We ran HSE06+D3(BJ) on GeSn2S6 in R-3 and found that its bulk modulus is 45 GPa.

When CaAlYZn in P4mm is calculated with SOGGA, the ΔHf is -0.28 eV/atom.